crystal, case, theory, remark, Gibbs free energy increase at 25 °C between the two points that define the ωB97M-V barrier [kJ/mol]
aqueous reaction of OH⁻ with [B(OH)3-OSiH3]⁻ (a cluster representing borosilicate glass) that breaks the B–O bond, "dissociative reaction path, 1 M etchant, 3 added explicit waters", B3LYP-D4/C-PCM, this method missed its lab check; continuum solvation is poor at so high a charge, 51.0
the aqueous cleavage of the Si-Si bond of Si(OH)3-SiH3 (a cluster model of silicon) by H2F3⁻, "3 further explicit waters, etchant at 1 mol/L, associative path", B3LYP-D4/C-PCM, this method missed its lab check, 53.4
the aqueous cleavage of the Zr-O bond of Zr(OH)3-OZr(OH)3 (a cluster model of ZrO2) by HF with H3O⁺, "3 further explicit waters, etchant at 1 mol/L, its parts already together, a path on which the metal first binds the new group", B3LYP-D4/C-PCM, "this method missed its lab check; the metal has fewer neighbors than in many solids, so may react far more easily than its film; the metal may hold too few waters; ωB97M-V's barriers on metals are below measured ones; forms with a further bridge, which can be much lower, were left out", 48.6
the aqueous cleavage of the Si-N bond of Si(NHSiH3)2(NH2)-NHSiH3 (a cluster model of silicon nitride) by water (helped by H3PO4), "3 further explicit waters, etchant at 1 mol/L, associative path", B3LYP-D4/C-PCM, "this method missed its lab check; probably overstates the barrier, as another protonated group would leave first; another path, with a much lower barrier, may be taken instead; ωB97M-V's Si-N barriers are far below those from measured etch rates", 53.4
the aqueous cleavage of the Si-O bond of Si(CH3)3-OSi(OH)3 (a cluster model of a silylated oxide or low-k film) by water (helped by H2SO4), "3 further explicit waters, etchant at 1 mol/L, its parts already together, direct path with no adduct", B3LYP-D4/C-PCM, this method missed its lab check, 84.6
aqueous cleavage of the Si-O bond of Si(CH3)2-O in the ring Si(CH3)2O(SiH2O)2 (a cluster model of a low-k organosilicate) by F⁻, "3 additional explicit water molecules, 1 M etchant, associative mechanism", B3LYP-D4/C-PCM, this method missed its lab check, 78.8
Ge-H oxidation of GeF3-H by H2O2(aq), "3 additional explicit water molecules, 1 M etchant, stepwise oxidation", B3LYP-D4/C-PCM, this method missed its lab check; ωB97M-V's barriers for Ge and SiGe are far above those from measured etch rates, 97.1
aqueous reaction of HF2⁻ with [B(OH)3-OSiH3]⁻ (a cluster representing borosilicate glass) that breaks the B–O bond, "dissociative reaction path, 1 M etchant, 3 added explicit waters", B3LYP-D4/C-PCM, this method missed its lab check; continuum solvation is poor at so high a charge, 36.6
Si–O bond cleavage in the silicon oxynitride cluster model Si(OSiH3)2(NH2)-OSiH3 by HF together with H3O⁺ in aqueous solution, "3 additional explicit water molecules, 1 M preassociated etchant, associative pathway", B3LYP-D4/C-PCM, "this method missed its lab check; probably overstates the barrier, as another protonated group would leave first", 41.1
"SiF3-OSiH3 + OH⁻ + N(CH3)4⁺ reaction (aqueous, Si-O cleavage, SiO2 cluster model)", "3 additional explicit water molecules, 1 M preassociated etchant, associative pathway", B3LYP-D4/C-PCM, this method missed its lab check, 69.5
Si–N bond cleavage by aqueous OH⁻ in the silicon nitride cluster model SiF3-N(SiH3)2, "3 additional explicit water molecules, 1 M etchant, associative mechanism", B3LYP-D4/C-PCM, this method missed its lab check; ωB97M-V's Si-N barriers are far below those from measured etch rates, 87.2
HF2⁻-mediated In–As bond scission in the InAs model cluster In(OH)2(H2O)-AsH2 in water, "3 additional explicit H₂O, etchant at 1 mol L⁻¹, path starting with binding of the new group at the metal center", B3LYP-D4/C-PCM, "this method missed its lab check; the metal has fewer neighbors than in many solids, so may react far more easily than its film; the metal may hold too few waters; ωB97M-V's barriers on metals are below measured ones", 100.7
the aqueous cleavage of the Si-N bond of Si(NH2)(OH)2-NHSiH3 (a cluster model of silicon nitride) by OH⁻, "3 further explicit waters, etchant at 1 mol/L, associative path", B3LYP-D4/C-PCM, "this method missed its lab check; probably overstates the barrier, as another protonated group would leave first; ωB97M-V's Si-N barriers are far below those from measured etch rates", 43.1
hydrolysis of the Sc–O bond in the Sc2O3 cluster model ScF2(H2O)-OSc(OH)2(H2O) by H2O in aqueous solution, "hydrolysis in pure H₂O, 3 explicit waters in addition to the reactants", B3LYP-D4/C-PCM, "this method missed its lab check; the metal has fewer neighbors than in many solids, so may react far more easily than its film; the metal may hold too few waters; ωB97M-V's barriers on metals are below measured ones; forms with a further bridge, which can be much lower, were left out", 43.1
splitting of Si(CH3)(OH)2–OSi(OH)3 (a cluster mimicking low-k organosilica) at the Si–O bond by HF under aqueous conditions, "3 additional explicit water molecules, 1 M etchant, associative mechanism", B3LYP-D4/C-PCM, this method missed its lab check, 64.6
aqueous oxidation of the Si-Si bond of SiH(SiH3)2-SiH3 (a cluster model of silicon) by H2O2 with H3O⁺, "one-step oxidation mechanism, with 3 additional explicit waters, etchant as a preformed complex at 1 M", B3LYP-D4/C-PCM, this method missed its lab check, 127.3
splitting of Si(OSiH3)2(CH3)–OSiH3 (a cluster mimicking low-k organosilica) at the Si–O bond by HF under aqueous conditions, "3 additional explicit water molecules, 1 M etchant, associative mechanism", B3LYP-D4/C-PCM, this method missed its lab check, 86.4
Ge–Si bond cleavage in GeH(GeH3)(SiH3)-SiH3 (a cluster model of SiGe) by F⁻ in aqueous solution, "3 additional explicit water molecules, 1 M etchant, direct pathway without adduct formation", B3LYP-D4/C-PCM, this method missed its lab check; ωB97M-V's barriers for Ge and SiGe are far above those from measured etch rates, 186.3
the aqueous cleavage of the Si-Si bond of Si(SiH3)2(OH)-SiH3 (a cluster model of silicon) by H2F3⁻, "3 further explicit waters, etchant at 1 mol/L, associative path", B3LYP-D4/C-PCM, this method missed its lab check, 101.8
silicon–carbon bond cleavage by the F⁻ ion in water for SiC or SiCO modeled as the cluster Si(CH2SiH3)2(OH)-CH2SiH3, "3 additional explicit water molecules, 1 M etchant, associative mechanism", B3LYP-D4/C-PCM, this method missed its lab check, 171.4
the aqueous cleavage of the Si-Si bond of SiH(SiH3)2-SiH3 (a cluster model of silicon) by water (helped by F⁻), "3 further explicit waters, etchant at 1 mol/L, associative path", B3LYP-D4/C-PCM, this method missed its lab check, 141.0
HF-induced splitting of GeH2(OH)-TeGeH3 (GeTe model cluster) at its Ge–Te bond under aqueous conditions, "3 additional explicit water molecules, 1 M etchant, associative mechanism", B3LYP-D4/C-PCM, this method missed its lab check, 76.2
"Si-O bond breaking by H2O, with assistance from NH3, in the water-solvated Si(OH)3-OSi(OH)3 cluster model of SiO2", "3 additional explicit water molecules, 1 M etchant, associative mechanism", B3LYP-D4/C-PCM, this method missed its lab check, 48.5
splitting of Si(OH)3–CH3 (a cluster mimicking low-k organosilica) at the Si–C bond by H3PO4 under aqueous conditions, "dissociative reaction path, 1 M etchant, 3 added explicit waters", B3LYP-D4/C-PCM, this method missed its lab check, 165.9
water attack facilitated by HF(aq) on the SiN_x model cluster Si(NH2)2F-NHSiH3 with rupture of the Si–N bond, "3 additional explicit water molecules, 1 M etchant, associative mechanism", B3LYP-D4/C-PCM, this method missed its lab check; ωB97M-V's Si-N barriers are far below those from measured etch rates, 30.8
Si–N bond cleavage in Si(OH)3-NHSiH3 (silicon nitride cluster model) via acid hydrolysis with aqueous H3O⁺, "3 additional explicit water molecules, 1 M etchant, associative mechanism", B3LYP-D4/C-PCM, this method missed its lab check; ωB97M-V's Si-N barriers are far below those from measured etch rates, 51.9
wet-chemical step in which aqueous OH⁻ breaks the Si-F bond on post-halogen-etch silicon (modeled as the cluster Si(SiH3)3-F), "4 additional explicit water molecules, 1 M etchant, associative mechanism", B3LYP-D4/C-PCM, this method missed its lab check, 6.6
aqueous oxidation of the Si-Si bond of SiH(OSiH3)2-SiH3 (a cluster model of silicon's native oxide) by H2O2, "3 additional explicit water molecules, 1 M etchant, stepwise oxidation", B3LYP-D4/C-PCM, this method missed its lab check, 95.3
hydrolytic cleavage of the vanadium–oxygen bond of the V2O5 model compound VO(OH)2-OVO(OH)2 by H3O⁺ in aqueous acid, "hydrolytic pathway, 1 M etchant, 3 added explicit waters", B3LYP-D4/C-PCM, "this method missed its lab check; probably too high, as the hydronium must stay beside the bond; the metal has fewer neighbors than in many solids, so may react far more easily than its film; the metal may hold too few waters; ωB97M-V's barriers on metals are below measured ones; forms with a further bridge, which can be much lower, were left out", 66.7
the aqueous cleavage of the Si-O bond of Si(OH)2F-OSi(OH)3 (a cluster model of SiO2) by OH⁻, "1 further explicit water, etchant at 1 mol/L, associative path", B3LYP-D4/C-PCM, "this method missed its lab check; with so few waters the separated reactants lie too high, so the etchant seems too reactive", 53.2
aqueous cleavage of the Si-O bond of SiH3-OSiH3 (a cluster model of hydrogen silsesquioxane) by acid hydrolysis with H3O⁺, "3 additional explicit water molecules, 1 M etchant, associative mechanism", B3LYP-D4/C-PCM, "this method missed its lab check; probably too high, as the hydronium must stay beside the bond", 78.8
H2O2-induced Ge–Ge bond oxidation in a GeH2F-GeH3 cluster modeling elemental Ge under aqueous conditions, "3 additional explicit water molecules, 1 M etchant, stepwise oxidation", B3LYP-D4/C-PCM, this method missed its lab check; ωB97M-V's barriers for Ge and SiGe are far above those from measured etch rates, 114.6